Calculated properties

formula & case & functional & remark & Al 2p3/2 chemical shift referenced to the substrate's own Al 2p3/2 line [eV] \\
\hline
bare (0001) surface of α-Al2O3 & surface Al atom (bonded to 3 O, and to C of the adsorbate; 0.3 Å above the adsorbate-free surface's top heavy atom) beside reacted AlMe2(OiPr) (split into C4H10AlO (on Al and O) and CH3 (on Al)), coverage 0.73 per nm² & HSE06 ΔSCF on r2SCAN+rVV10 geometries & its lab check passed, but had no case like this; other products may be lower & 0.65 \\